Calculated properties

CaRhSn2 (Cmcm) (r2SCAN structure, axes a < c < b) was studied in LAK, where its ballistic-limit conductance per cross-sectional area, current crossing the (111) plane equals 0.417 ×10¹⁵ S/m².
Within LAK on r2SCAN geometries, an O atom (of a hydroxyl; neighbours Zn at 2.07 Å (which has 5 O), Zn at 2.24 Å (4 O), In at 2.27 Å (6 O); H at 0.982 Å; 0.98 Å from the defect) at interstitial H (charge -1; as a hydroxyl; nearest metals Zn at 2.3 Å, Zn at 2.4 Å, Ga at 2.5 Å, Ga at 2.6 Å and In at 2.6 Å) in amorphous In-Ga-Zn-O (In:Ga:Zn = 3:1:1) (remark: such values missed their lab check; a learned potential made the glass; it may ionize in a larger cell; metals trap two of the electrons, and in HSE06 such forms are almost never as stable as charge +1) is found to have a ¹⁷O quadrupole coupling constant (C_Q) of -5.16 MHz and an electric field gradient asymmetry parameter of 0.75.
PH3 adsorbate on a bare m-HfO2(001) slab (non-dissociative adsorption, θ = 0.95 nm⁻²) was studied in ωB97M-V//r2SCAN+rVV10 (remark: not checked against measurements; the surface is metastable, as it has a lower form), where its E_ads (negative for stable adsorption) equals -0.93 eV.
Within LAK + Landauer transport, Sn substituted for Si at the (011) twin boundary in TiSi2 (C54 structure) (solute loading 0.88 atoms nm⁻², a the shortest axis, c the longest) (remark: the same calculation in r2SCAN missed its lab check on pure metals' clean boundaries; may not be converged) is found to have a solute-induced increase in specific grain boundary resistance of 0.028 fΩ m², an areal resistance of 0.842 fΩ m², an average probability of electron reflection of 34.1 % and a Landauer conductance per unit cross-sectional area of 0.4053 ×10¹⁵ S/m².